Q: What does r²SCAN give for La6Ni3Sn14 (Pmm2)?
A: The 5d orbital population per La atom (occupied states) is 2.3, the E_F-referenced center of mass of the occupied La 5d partial DOS is -2.38 eV, the 4f orbital population per La atom (occupied states) is 0.2, the E_F-referenced center of mass of the occupied La 4f partial DOS is -1.41 eV, the 3d orbital population per Ni atom (occupied states) is 8.9 and the E_F-referenced center of mass of the occupied Ni 3d partial DOS is -2.09 eV.

Task: estimate the r²SCAN result for MgIrCuAl (F-43m, no. 216).
Answer: formation energy per atom -0.49 eV per atom

Task: estimate the r²SCAN+rVV10 result for C24H34O6 (C2, no. 5).
Answer: atomic volume 8.5 Å3/atom

Q: What does HSE give for Mg2FeSbO6 (P21/m)?
A: The largest magnitude of the magnetisation integrated over one Fe-centred atomic sphere is 4.05 Bohr magnetons.

Task: estimate the r²SCAN result for Y4IrAl12 (Im-3m, no. 229).
Answer: wavelength of the dip in reflectivity 700 nm and dip reflectance 54 %

Q: What does r²SCAN+U give for NaV(AsO4)(CO3) (P21, no. 4)?
A: The local magnetic moment on V is 0.78 Bohr magnetons.

Q: What does r²SCAN give for Cu3NiS4 (I-42m, no. 121)?
A: The reflectance at 450 nm is 23 %, the reflectance at 550 nm is 66 %, the reflectance at 633 nm is 78 % and the reflectance at 650 nm is 79 %.

Q: What does r²SCAN give for Mg2Rh2Ga3 (C2/m, no. 12)?
A: The atomic volume is 16.6 Å3/atom.

Task: estimate the r²SCAN result for CaInF5 (Immm).
Answer: principal component of the electric field gradient at the calcium site 5.64 ×10²¹ V/m², η of the EFG at Ca 0.84, magnitude of e²qQ/h at the Ca site 5.57 MHz, highest pure quadrupole resonance frequency of calcium 1.10 MHz, principal component of the electric field gradient at the indium site -4.18 ×10²¹ V/m² and η of the EFG at In 0.37

Q: What does r²SCAN shifted to the HSE06 gap give for Ho3GaS6 (Cmc21, no. 36)?
A: The refractive index in the long-wavelength limit is 2.43, the electronic part of the relative permittivity (ε_el) is 5.90, the RI at 589 nm is 2.55, the birefringence Δn at long wavelengths is 0.051, the birefringence at a wavelength of 589 nm is 0.059 and the V-number is 15.

Task: estimate the r²SCAN result for AgCuIn10S16 (P-4m2).
Answer: modulus of elasticity in shear 25.5 GPa, E 68.5 GPa, negative ratio of transverse to axial strain 0.35, ρ_calc 4.82 g/cm³, bulk modulus −V(∂P/∂V) 74.3 GPa and universal anisotropy index (5G_V/G_R + K_V/K_R − 6) 1.5

Task: estimate the r²SCAN+rVV10 result for Ba2AlPuS5 (Cmc21).
Answer: 5p orbital population per Ba atom (occupied states) 6.0, Ba 5p-band center vs. VBM (occupied states) -12.93 eV, 3p orbital population per Al atom (occupied states) 1.6, 6d orbital population per Pu atom (occupied states) 2.1, 5f orbital population per Pu atom (occupied states) 5.3 and Pu 5f-band center vs. VBM (occupied states) -0.63 eV

Q: What does r²SCAN give for LaSc4S6 (Cmcm, no. 63)?
A: The real part of the dielectric constant at a wavelength of 633 nm is -0.04 and the imaginary part of the relative permittivity at 633 nm is 2.3.

Task: estimate the r²SCAN with spin–orbit coupling result for Fe15Rh (Pm-3m, no. 221).
Answer: Rh orbital moment for magnetization along the a axis 0.038 Bohr magnetons

Task: estimate the r²SCAN+rVV10 result for Na3Ca3AlSb4 (P63mc, no. 186).
Answer: hydrostatic pressure coefficient of the energy gap -65.8 meV/GPa, calculated dE_g/d ln V 2.20 eV, calculated rate of change of the minimum vertical gap with the natural logarithm of volume 2.20 eV and bulk modulus −V(∂P/∂V) 33.5 GPa

Task: estimate the r²SCAN result for Fe2RhPd2 (C2/m, no. 12).
Answer: average atomic basin volume of iron from Bader analysis 10.7 Å³, average atomic basin volume of rhodium from Bader analysis 16.2 Å³ and average atomic basin volume of palladium from Bader analysis 15.8 Å³